Simulation summary

## TaCu₄ (#87)
DFT (r2SCAN) results
net spin moment: 0.00 μB per atom